Simulation summary

- NaInRuH6 (P312): r²SCAN theoretical direct gap E_g,dir 2.372 eV